isolated Ru adatom on Co(0001) with 25% Al in the top layer / RPBE (remark: the added element's arrangement is assumed) / minimum adatom–Co distance at the TS of the lowest-barrier hop: 2.25 Å / elevation above the unadsorbed surface's outermost atom at the activated state of the easiest hop: 1.53 Å / Bader charge in the transition state (TS) of the easiest hop: -0.58 e / adatom spin moment magnitude (Hirshfeld) at the lowest-barrier hopping saddle point: 1.70 μ_B